DFT results

[vdW-DF-C09] La3Te2S in P-3m1, Vac_{La}[0] center (next to 6 Te), supercell of 24 atoms: density of states within about 0.4 eV of the Fermi level = 0.531 states/eV per atom
[DFT (PBEsol)] ZrCr6Ge6 in P6/mmm, (10-11) surface plane, 7.6 Å slab (remark: doubtful): work function = 4.6 eV
[DFT (PBEsol)] KIn2ClBr2 in I4/mmm: elastic Debye temperature = 140.1 K
[PBEsol+SOC] UNi2In in Fm-3m: density of states within about 0.2 eV of the Fermi level = 1.442 states/eV per atom
[DFT (PBEsol)] Nb4Au in C2/m, (100) surface plane, 6.7 Å slab: work function = 3.7 eV
[rev-vdW-DF2] TaW3Se8 in P-6m2, Fe_{W} center (site 2 of 2), substitution level 1/9: density of states within about 0.4 eV of the Fermi level = 0.345 states/eV per atom, spin polarisation near the Fermi level = 24.09 %, net spin moment of the cell = 1.835 μB, largest spin moment on one atom = 1.319 μB
[DFT-LDA] Y3AlSe2 in Immm, (001) surface plane, 19.0 Å slab: surface energy = 1.3 J/m²
[vdW-DF3-opt2] Ba3Ti3PO8 in Cm, near configuration (remark: doubtful): theoretical widest gap near the Fermi level = 0.410 eV
[DFT (PBEsol)] VW2Si6 in I4/mmm: volume = 13 Å³ per atom
[LAK] SnO2 (stannic oxide) in Fd-3m (remark: doubtful: it includes the strain energy of another functional's geometry): formation energy = -1.7 eV per atom; vs measured: SnO2 (tetragonal, P42/mnm): formation enthalpy = -580.7 kJ/mol, or -2.006 eV/atom (298 K)
[r2SCAN meta-GGA] Ga3Al2As4Sb in Cm: formation energy = -0.4 eV per atom
[r2SCAN+D3(BJ)+SOC] SrLa4 in I4/mmm (remark: doubtful: it includes the strain energy of another functional's geometry): formation energy = 0.1 eV per atom